compound	case	functional	remark	result
Mo (110), bare	reaction MoO2Cl2 → MoO2Cl2* (between the inhibitors) at a full inhibitor layer of butylamine (bound by BuNH2 → C4H10N* + ½ H2; 5.9 per nm²), less one molecule per cell,, surface cell area 1.54 nm²	optB88-vdW//r2SCAN+rVV10	not checked against measurements; the inhibitors move aside, over an unknown barrier; the top may be a constrained point on the way into the layer	transition-state energy (relative to the separated reactants) 0.30 eV
a-HfO2 with a surface OH coverage of 6.7 per nm²	reaction [C6H6N]* + HfCp(NMe2)3 → NMe2* + [C6H6N]Hf(C5H5)(NMe2)2 (HfCp(NMe2)3 = (cyclopentadienyl)tris(dimethylamido)hafnium) at a full inhibitor layer of aniline (bound by aniline + OH* → C6H6N* + H2O; 4.2 per nm²), surface cell area 1.19 nm²	ωB97M-V//r2SCAN+rVV10	not checked against measurements; from a constrained structure, not a true saddle; one patch of a glass that a learned potential made	transition-state energy (relative to the separated reactants) 2.62 eV; activation barrier (from the adsorbed state) 3.47 eV